{"formula": "intermetallic NbRuCoAl", "sg": "F4̄3m, no. 216", "xc": "MS-PBEl", "atomic volume [A^3/atom]": 14.0}